{"formula": "amorphous HfO2 surface bearing 6.7 OH groups per nm²", "case": "reaction [C6H6N]* + GaMe3 → Me* + [C6H6N]GaMe2 (GaMe3 = trimethylgallium) at a full inhibitor layer of aniline (bound by aniline + OH* → C6H6N* + H2O; 4.2 per nm²), supercell area of 1.19 nm²", "xc": "HSE06-D3(BJ)//r²SCAN+rVV10", "remark": "not checked against measurements; one patch of a glass that a learned potential made", "reaction energy (from the separated reactants to the adsorbed products) [eV]": 1.05, "reaction energy (from the separated reactants to the separated products) [eV]": 0.77}